Q: What does DFT (r2SCAN) give for Ta on Ge's site in GeSi3 (space group P-4m2) (an ordered alloy)?
A: The d$_{NN}$(Ta–Si) at q = +1 is 2.44 Å, the displacement of Ta from the lattice site in charge state +1 is 0.84 Å, the d$_{NN}$(Ta–Si) at q = 0 is 2.50 Å, the displacement of Ta from the lattice site in charge state 0 is 0.07 Å, the d$_{NN}$(Ta–Si) at q = -1 is 2.49 Å and the displacement of Ta from the lattice site in charge state -1 is 0.01 Å.